First-principles data

- Ti2FeAs (P2_1/m, no. 11): r²SCAN bulk elastic modulus 130 GPa
- Mn2PdN (R-3m): r²SCAN bulk elastic modulus 141 GPa
- Hf2TiRh9 (P4/mmm, no. 123): r²SCAN bulk elastic modulus 243 GPa
- Ca6BiO8 (Fm-3m, no. 225): r²SCAN bulk elastic modulus 100 GPa